Calculations on La3Y3Bi3Te2Se in #8 with HISS yield a density of states within about 0.4 eV of the Fermi energy of 0.377 states/eV per atom.